Computed values

At the SevenNet-l3i5 (machine-learned potential) level, BiBa$_{2}$I [R$\bar{3}$m] (remark: doubtful: it relaxed to a cell whose proportions differ from the given one's by over 8%) shows a minimum optical phonon frequency ω$_{min}$ at the Γ point (imaginary modes negative) of 47.39 cm^-1.
According to HISS, the (100) surface of Mg4Rh3Cu [I4/mmm] (6.6 Å film) has a theoretical band gap of 0.00 eV.
At the hybrid DFT (HSE06) level, a (11$\bar{2}$0)-oriented ScYCS surface [P6$_{3}$mc] (5.3 Å slab) shows an EA of 2.82 eV.
At the DFT (r2SCAN) level, $\mathrm{Al_{In}}$ in In$_{3}$Sc$_{10}$Te$_{3}$ [P$\bar{6}$2m] (1-in-6 replacement) shows an energy of substitution of 0.24 eV.
According to optB86b-vdW, BiZrY [I4/mmm] (remark: doubtful: it includes the strain energy of another functional's geometry) has a ΔE$_{f}$ of -0.61 eV per atom.
According to HSEsol, $\mathrm{S_{i}}^{0}$ in ZrHf$_{3}$S$_{6}$Se$_{2}$ [Pm] (24-atom simulation cell) has a theoretical largest energy gap near the Fermi level of 1.387 eV and a theoretical E$_{gap}$ (HOMO-LUMO) of 1.387 eV.
According to DFT (r2SCAN), Cr substituting for Ag in delafossite AgAlO2 [R-3m] (14.3% Cr) has an a of 2.878 angstrom, a c-axis length of 18.32 angstrom, a mean dopant–neighbour distance over the 2 closest atoms of 2.026 angstrom and a volumetric strain based on volume per atom of -0.461 %.
According to hybrid DFT (HSE06), a (100)-oriented Zn$_{4}$CdSSe$_{4}$ surface [I$\bar{4}$m2] (8.0 Å slab) has a surface formation energy of 0.35 J m⁻².
According to hybrid DFT (HSE06), $\mathrm{V_{W}}^{0}$ (8-fold site) in MoW$_{2}$TaAs$_{6}$ [Cm] (30 atoms per supercell, pure elements as reference) (remark: doubtful: it includes the strain energy of another functional's geometry) has an E$_{f}$ of 2.42 eV.
At the HSE06+D3(BJ) level, GaAl$_{3}$S$_{4}$I$_{4}$ [Cm] shows a ΔE$_{f}$ of -1.12 eV per atom.
At the r²SCAN+D3(BJ)+SOC level, a (010)-oriented Ag$_{4}$La$_{5}$ surface [C2/m] (6.0 Å slab) shows a vacuum work function of 3.02 eV.
According to DFT-PBEsol, V$_{3}$TiO$_{8}$ [C222] (remark: doubtful: the cell and its end members may not have kept one structure) has a mixing energy relative to TiO$_{2}$ and VO$_{2}$ in the I41/amd structure of 15.94 meV atom⁻¹.
At the DFT (LDA) level, Al$_{2}$BaTe$_{4}$ [P4/nbm] shows a theoretical band gap of 1.53 eV.
At the DFT (r2SCAN) level, In substituting for Au in Ba2AuAg3Sn4 [P-4m2] (1 in 4) shows an a of 4.805 angstrom, a c-axis length of 11.66 angstrom, a mean dopant–neighbour distance over the 4 closest atoms of 2.932 angstrom and a volumetric strain based on volume per atom of 0.548 %.
According to HSE12s, a (010)-oriented TlCs$_{2}$As surface [P2$_{1}$/m] (7.5 Å slab) has an EA of 1.75 eV.
At the PBEsol+DMFT level, MnBaF$_{4}$ [Cmc2$_{1}$] (remark: not the ground state) shows a max. long-lived d moment (PM state) of 4.918 Bohr magnetons and a largest instantaneous d-shell magnetic moment of 4.926 Bohr magnetons.